Simulation summary

Calculations on polar Pca2₁ Hf0.5Zr0.5O2 containing Gd on 6.25% of cation sites together with compensating O-site vacancies on 1.56% of O sites ((111) film at +1% biaxial strain, one quasi-random Hf15Zr15Gd2O63 cell, uniform polarization reversal with oxygen crossing the cation planes, through Pbcm) with r2SCAN+rVV10 yield a mean displacement of the anion sublattice relative to the cation sublattice of 0.725 angstrom and a path-averaged dynamical charge of the anion of -2.02 e.
Calculations on HfO2:Ce (Pca2₁, Ce on 6.25% of cation sites) ((001) film at 0% biaxial strain, one quasi-random Hf30Ce2O64 cell, uniform polarization reversal through the tetragonal structure) with r2SCAN+rVV10 yield a mean displacement of the anion sublattice relative to the cation sublattice of 0.558 angstrom and a path-averaged dynamical charge of the anion of -1.94 e.
With r2SCAN+rVV10, we obtain for polar Pca2₁ Hf0.5Zr0.5O2 containing Y on 6.25% of cation sites together with compensating O-site vacancies on 1.56% of O sites ((111) film at -2% biaxial strain, one quasi-random Hf15Zr15Y2O63 cell, uniform polarization reversal with oxygen crossing the cation planes, through Pbcm) a mean displacement of the anion sublattice relative to the cation sublattice of 0.679 angstrom and a path-averaged dynamical charge of the anion of -2.02 e.